Computed values

| compound | symmetry | system | functional | remark | result | experimental value |
|---|---|---|---|---|---|---|
| alpha′-CoFe(110) | - | 5.9 Å thin film | GGA-PBEsol | - | net magnetization 2.2 μB/atom | - |
| PdNi2 | I4/mmm | - | MACE-MPA-0 (machine-learned potential) | - | bulk modulus K 188 GPa | - |
| monoclinic TiGeO₄(001) | P2₁/c | 7.4 Å thin film | HSE | - | ionization potential (IP) 7.8 eV | - |
| rhombohedral zinc silicon nitride | R3m | Si-site Ga, substituted fraction x = 1/7 | rev-vdW-DF2 | doubtful: it includes the strain energy of another functional's geometry | ΔE_sub 0.9 eV | - |
| tetragonal Li₄BaP₂ | I4₁/amd | - | GGA-PBEsol | - | elastic stiffness constant C13 13.11 GPa; elastic stiffness constant C33 71.17 GPa; elastic stiffness constant C44 4.83 GPa | - |
| monoclinic BiSb₅Se₃Te₆ | Cm | 2D sheet, layer count 2 | revPBE+D3(BJ) | - | electron affinity χ 4.3 eV | - |
| brookite (titania) | - | (010) facet, 4.6 Å thin film | PBEsol+U | - | ionization potential (IP) 8.0 eV | TiO2 (phase not stated): ionisation energy = 7.3 eV |
| monoclinic Hf₂ZrS₂Se₄ | Cm | - | r2SCAN+D3(BJ) | - | volume 24 A^3/atom | - |
| TiNbAlC | P-3m1 | neutral Ti interstitial, 32-atom cell, from the pure elements | GGA-PBEsol | - | energy of formation 3.0 eV | - |
| monoclinic In₄AlGaN₆ | Cm | - | GGA-PBE | - | bulk modulus K 138 GPa | - |
| orthorhombic ordered Ga₀.₈Al₀.₂P(100) | Imm2 | 3.9 Å thin film | GGA-PBE | - | surface energy 0.6 J m-2 | - |
| ilmenite-type zinc metatitanate(11-20) | - | 10.1 Å thin film | GGA-PBE | - | ionization potential (IP) 7.0 eV | - |
| monoclinic Ti₅MoIr₆ | Pm | - | GGA-PBEsol | - | DOS within ~0.4 eV of EF 0.727 states/eV per atom | - |
| orthorhombic ordered W₀.₆Mo₀.₄(010) | Fmmm | 4.4 Å thin film | LDA | - | E_vac − EF 4.6 eV | - |
| monoclinic AgCuI₂ | P2₁/m | 2D sheet, 1 monolayer | PBE+D3 | - | electron affinity χ 3.2 eV | - |
| monoclinic HfTiNbVO₈ | Pm | - | GGA-PBEsol | - | Ti–neighbour distance averaged over the 6 closest atoms 1.976 Å; Nb–neighbour distance averaged over the 6 closest atoms 1.998 Å | - |
| HfSnO4 | Cmmm | F substituting for O (next to 1 Hf and 2 Sn), 1 in 16 | SevenNet-l3i5 (machine-learned potential) | - | ΔE_sub 0.1 eV | - |
| NiGe | - | (001) film, about 9 Å thick | GGA-PBE | doubtful | DOS within ~0.2 eV of EF 0.490 states/eV per atom | - |
| rhombohedral ZnHgSTe(11-20) | R3m | 8.6 Å thin film | GGA-PBE | - | surface energy 0.2 J m-2 | - |
| zirconium monosilicide | - | (010)-oriented slab, ~10 Å thick, outermost Zr replaced by Hf | revPBE | - | calculated band gap 0.0 eV | - |
| HfSeTe | P3m1 | sheet, 3 layers | PBE+D3(BJ) | - | ⟨dNN⟩ 2.737 Å; vertical distance between the top and bottom atoms 16.15 Å; mean interlayer distance 6.382 Å | - |
| orthorhombic ordered In₀.₅Ga₀.₅N(010) | Pmc2₁ | 5.8 Å thin film | GGA-PBEsol | - | electron affinity χ 4.3 eV | - |
| InGa3Sb3As | Amm2 | neutral Cu interstitial, 32-atom cell, from the pure elements | GGA-PBE | - | energy of formation 1.1 eV | - |
| B1 magnesia(110) | - | 7.5 Å thin film | GGA-PBE | - | surface energy 2.2 J m-2 | MgO (Fm-3m): mean surface energy = 1 J/m² (298 K) |